r2SCAN run on amorphous In2O3, In atom (neighbours O at 2.11, 2.12, 2.12 and 2.13 Å; H at 2.05 Å; nearest metal In at 3.27 Å; 2.05 Å from the defect) at interstitial H (charge -1; as H on metal; nearest metals In at 2.0 Å, In at 2.1 Å, In at 2.4 Å, In at 2.8 Å and In at 3.3 Å) (remark: such values missed their lab check, which had only other elements; a learned potential made the glass; usually not the lowest form at this charge) finished: ¹¹⁵In NMR quadrupolar coupling parameter C_Q = 292 MHz, quadrupolar asymmetry parameter ηQ = 0.28
r2SCAN run on amorphous In-Ga-Zn oxide (In:Ga:Zn = 1:2:1), In atom (bonded to 5 O; 3.93 Å from the defect) at interstitial H (charge +1; as a hydroxyl; nearest metals Ga at 2.5 Å, Ga at 2.5 Å, Zn at 2.9 Å, In at 3.0 Å and In at 3.9 Å) (remark: such values missed their lab check, which had only other elements; a learned potential made the glass; the sign means little, as η is near 1) finished: ¹¹⁵In NMR quadrupolar coupling parameter C_Q = -148 MHz, quadrupolar asymmetry parameter ηQ = 0.96
LC-ωPBE-D3(BJ)/SMD//B3LYP-D4 run on aqueous HF2⁻ etching of the Si-O bond of Si(CH3)2-O in the ring cluster Si(CH3)2O(SiH2O)2 (model of a low-k organosilicate dielectric), 3 further explicit waters, etchant at 1 mol/L, associative path (remark: this method missed its lab check) finished: Gibbs free energy of the reactant complex relative to the separated reactants at 25 °C = 31.0 kJ/mol, G_rel of the 1st TS (forming Si–F bond, 25 °C, zero at separated reactants) = 94.0 kJ/mol, relative Gibbs energy of the intermediate adduct (25 °C, separated reactants taken as zero) = 73.5 kJ/mol, ΔG(separated reactants → TS2) for Si–O bond cleavage with transfer of hydrogen at 25 °C = 73.1 kJ/mol, Gibbs free energy of the product complex relative to the separated reactants at 25 °C = 18.8 kJ/mol
RPBE//rev-vdW-DF2 run on SiH2CH3 adsorbed on the Si-terminated (111) face of NiSi2 after preadsorption of 5.2 CH2CHCH2 species per nm², 1.15 nm² cell (remark: the same calculation in rev-vdW-DF2 missed its lab check on clean surfaces; the surface itself rearranges; the layer has a lower arrangement that the search missed; the search may have missed a lower arrangement of the layer) finished: E_form (ref. CH4(g), SiH4(g), H2(g)) = 1.46 eV, ΔΔE_ads vs. clean surface (positive = weaker binding) = 1.39 eV
r2SCAN run on Al3V (No. 139), D022 structure, in tension along [100], other stresses relaxed (remark: run without spin, though a magnetic state lies lower at the highest stress) finished: transverse strain ε⊥ orthogonal to [010] and the load under an applied tensile strain of 1% = -0.1 %, transverse strain ε⊥ orthogonal to [010] and the load under an applied tensile strain of 2.5% = -0.2 %, transverse strain ε⊥ orthogonal to [010] and the load under an applied tensile strain of 5% = -0.3 %, transverse strain ε⊥ orthogonal to [010] and the load under an applied tensile strain of 7.5% = -0.3 %, transverse strain ε⊥ orthogonal to [010] and the load under an applied tensile strain of 10% = -0.2 %, transverse strain ε⊥ orthogonal to [010] and the load under an applied tensile strain of 12.5% = 0.2 %
RPBE run on Cu diffusion along the Σ13 (31-40)[0001] symmetric tilt grain boundary in hcp Ru (remark: the same calculation in r2SCAN missed its lab check) finished: segregation energy referenced to the solute's lowest-energy site in bulk Ru (negative values favor segregation) = -0.64 eV
r2SCAN+rVV10//rev-vdW-DF2 run on AlH(CH3)2 on Al-terminated θ-CuAl2(001) with 9.6 preadsorbed Cl atoms per nm², 1.46 nm² cell (remark: the same calculation in rev-vdW-DF2 missed its lab check on clean surfaces; the surface itself rearranges; the layer rearranges into a higher form than its reference, and a lower one may exist; the layer has a lower arrangement that the search missed; may include a further rebuilding of the surface; it binds differently on the clean surface) finished: ΔΔE_ads vs. clean surface (positive = weaker binding) = 0.35 eV
PBEsol ΔSCF on r2SCAN+rVV10 geometries run on bare Al(111) surface, C atom (in C6H5CoO; bonded to O and Co) of the adsorbed product of the step CoCp(CO)2 → Co(C5H5)(CO)* + CO*, coverage 0.91 per nm² (remark: its lab check passed, but had no case like this; the product may have lower forms) finished: C 1s core-level binding energy (CLBE, Fermi-level reference, aligned to one measured peak) = 286.43 eV
harmonic transition-state theory on optB88-vdW//rev-vdW-DF2 run on dissociation step O2(a) → 2 O(a) over Rh(111) with an adlayer of 9.9 CO per nm², 1.01 nm² cell (remark: the same calculation in rev-vdW-DF2 missed its lab check on clean surfaces' barriers; any barrier to entering the layer is left out) finished: log10 of the reactive sticking coefficient at 300 °C, neglecting site blocking by the layer = 0.0
optB86b-vdW on r2SCAN geometries run on RuSi (No. 221), Os diffusion via vacancies, starting from Os on Si's site and a vacancy of Si, whose lowest pair has Os moved to Ru's site, rich limits set by the pure elements or spontaneous vacancies, ignoring other compounds (remark: the same calculation in r2SCAN missed its lab check; may not be converged with the cell's size; diffusion in real samples may be far faster) finished: Ru-rich activation energy for diffusion via equilibrium vacancies = 1.12 eV, Si-rich activation energy for diffusion via equilibrium vacancies = 1.72 eV
LAK with a full core hole on r2SCAN geometries run on amorphous In-Ga-Zn oxide (In:Ga:Zn = 2:1:1), O atom (neighbours In at 2.05 Å (which has 4 O), In at 2.07 Å (5 O), In at 2.12 Å (5 O); 2.22 Å from the defect) at an O vacancy (charge +2; the missing O was bonded to 2 In and 2 Ga; nearest metals In at 2.2 Å, In at 2.5 Å, Ga at 2.5 Å, Ga at 2.6 Å and In at 3.0 Å) (remark: such values missed their lab check; a learned potential made the glass; includes a lasting rearrangement of the glass) finished: oxygen K-edge absorption threshold shift ΔE relative to the same atom in the absence of the defect = 0.33 eV, shift in the center of gravity of the O K-edge absorption relative to the same atom without the defect = -0.08 eV
PBEsol on HSE06 geometries run on beta-Ga2O3 (C2/m), vacancy of O next to a vacancy of O, charge +1, spin 1/2, on the O site with 3 Ga at a mean 1.91 Å and the O site with 3 Ga at a mean 1.87 Å, about C1 symmetry, nucleus: O with 4 Ga at 1.91 to 2.08 Å, 4.23 Å from the atom with the most spin (remark: this charge is never the stable one) finished: a_iso(¹⁷O) = -44.2 MHz, ¹⁷O anisotropic HFCC A_aniso (A∥ = A_iso + 2A_aniso) = -3.49 MHz, e²qQ/h for ¹⁷O = -2.54 MHz, local spin population from Voronoi analysis = 0.030 electrons
B3LYP-D4/C-PCM run on TS2 for the aqueous acid hydrolysis of the Si-N bond in the Si(OH)3-NHSi(NH2)3 silicon nitride cluster by H3O⁺, 3 further explicit waters, etchant at 1 mol/L, associative path; at this point: H transfer finished: Si–N distance to the leaving group = 2.034 Å, imaginary frequency magnitude = 524 cm-1
r2SCAN run on substitutionally Ce-doped MgZnO2 (Pmc21), Ce_Mg on 3.12% of the Mg sites, 6.6×10²⁰ cm⁻³, ordered alloy, periodic array of neutral dopants, at the undoped r2SCAN lattice, no spin-orbit coupling (remark: the same calculation in HSE06 missed its lab check) finished: Fermi level position with respect to the valence band edge (EF − Ev) = 3.387 eV, optical band gap widening = 0.735 eV, optical effective mass of electrons m*_opt = 0.455 m0, unscreened plasma frequency = 1.42 eV
r2SCAN on HSE06 geometries run on monoclinic ZrO2 (P21/c), C on O's site next to Ge on Zr's site, charge -1, spin 1/2, on the O site with 4 Zr at a mean 2.21 Å, about C1 symmetry, nucleus: O with 3 Zr at 2.04 to 2.15 Å, 2.71 Å from the atom with the most spin (remark: this charge is never the stable one) finished: e²qQ/h for ¹⁷O = -1.18 MHz, local spin population from Voronoi analysis = 0.018 electrons
rev-vdW-DF2 run on a bilayer of HfSSe (S-Hf-Se from the bottom) in AbC CaB stacking, sites lettered from the bottom, anions in capitals (remark: not checked against measurements) finished: electrostatic potential difference (vacuum above minus vacuum below) = -59.9 mV
PBEsol (partly with r2SCAN force constants) + T-matrix and Boltzmann transport run on MgO, Re-for-Mg substitution (ReMg), charge +2, 3 unpaired electrons, no free-carrier scattering, 1e20 defects/cm³ (remark: the same calculation in r2SCAN missed its lab check on dopants that give free carriers; the defect's scattering is probably a little low; leaves out scattering by the defect's spin or reorientation) finished: average inverse relaxation time for phonon-defect scattering at 2 THz (force-constant change ΔK only) = 0.056 ns⁻¹, average inverse relaxation time for phonon-defect scattering at 3 THz (force-constant change ΔK only) = 0.31 ns⁻¹, average inverse relaxation time for phonon-defect scattering at 4 THz (force-constant change ΔK only) = 0.91 ns⁻¹, average inverse relaxation time for phonon-defect scattering at 6 THz (force-constant change ΔK only) = 8.2 ns⁻¹, average inverse relaxation time for phonon-defect scattering at 8 THz (force-constant change ΔK only) = 58 ns⁻¹, average inverse relaxation time for phonon-defect scattering at 12 THz (force-constant change ΔK only) = 190 ns⁻¹
ωB97M-V//ωB97X-D3(BJ) run on the gas-phase dissociation Sn(OH)(iPr-amd)⁻ → Sn(OH) + iPr-amd⁻, iPr-amd: N,N'-diisopropylacetamidinato (remark: not checked against measurements; the ion is at best metastable; a dipole-bound anion wouldn't show in this basis) finished: reaction energy for dissociation at 0 K = 1.63 eV
HSE06 on r2SCAN geometries run on a-InGaZnO4 obtained at a quenching rate of 270 K ps⁻¹, O atom (neighbours Ga at 1.84 Å (which has 4 O), Zn at 1.86 Å (4 O), Zn at 1.94 Å (4 O); 2.43 Å from the defect) at an O vacancy with one H 2.1 Å away (charge -1; as H on metal; the missing O was bonded to 1 Ga and 3 Zn; the metals nearest to the vacant site are Ga at 1.7 Å, Zn at 1.8 Å, Zn at 2.0 Å, Zn at 2.6 Å and Zn at 2.7 Å) (remark: such values missed their lab check; a learned potential made the glass; it may ionize in a larger cell; metals trap two of the electrons, and in HSE06 such forms are almost never as stable as charge +1; includes a lasting rearrangement of the glass) finished: C_Q(¹⁷O) = 5.14 MHz, quadrupolar asymmetry parameter ηQ = 0.48
scalar-relativistic CCSD(T) run on free pair of neutral tantalum and lead atoms, lowest electronic state found, relative to the separate atoms (remark: not checked against measurements; lacks spin-orbit coupling, which matters here) finished: energy relative to the separated atoms at R = 2.2 Å = -0.260 eV, energy relative to the separated atoms at R = 2.4 Å = -1.381 eV
r2SCAN run on Al2Pt (No. 225), freestanding nanowire (growth direction [110], diameter 0.76 nm), 11 atoms per repeat, as Al7Pt4, 300 K, current along the wire (remark: not checked against measurements; magnetic here, unlike the bulk, perhaps spuriously; another spin state competes) finished: ballistic conductance Gb with EF shifted by -0.2 eV = 1.90 G₀, ballistic conductance Gb with EF shifted by -0.1 eV = 1.93 G₀, ballistic conductance Gb with EF shifted by +0.1 eV = 4.07 G₀, ballistic conductance Gb with EF shifted by +0.2 eV = 3.39 G₀
r2SCAN+rVV10 run on lone Si ad-atom directly on ZrN(100), with no layer in between (remark: the program warned about an electronic state) finished: shortest interatomic distance to N at the top of the lowest hopping barrier = 2.60 Å, elevation above the unadsorbed surface's outermost atom at the activated state of the easiest hop = 1.95 Å, Bader charge at the transition state of the lowest-barrier hop = -0.44 e, magnitude of the Hirshfeld atomic spin population N↑ − N↓ of the adatom at the easiest hop's saddle point = 0.00 μB
HISS run on a regular Ga-O bond near the interface of Al2O3 on GaN(0001), 0.1 Å into the amorphous Al2O3 from interface 1, the Ga face, (0001), of GaN against Al2O3, total charge 0, reaction: among the atoms of Ga-O + HF, a step that breaks Ga-O, Al-F, O-H and Al-F and forms Ga-F, O-H, O-Al and O-Al (remark: one path at one site in one model; not checked against measurements) finished: reaction energy, ΔE = 1.28 eV
HSE06 ΔSCF on r2SCAN+rVV10 geometries run on (101) face of alpha-cristobalite SiO2 carrying 4.9 hydroxyls per square nanometre as single silanols, surface O atom (bonded to Si, and to V of the adsorbate; 0.3 Å below the adsorbate-free surface's top heavy atom) beside the adsorbed product of the step O-VCl3* + H2O → O-VCl2(OH)* + HCl (earlier: VCl4 binds at O-H and loses Cl as HCl), coverage 0.61 per nm² (remark: its lab check passed, but had no case like this; the product may have lower forms) finished: EB(O 1s) (adsorbate-free surface E_vac = 0, calibrated to one experimental line) = 537.39 eV, O 1s BE shift from the substrate signal = -0.56 eV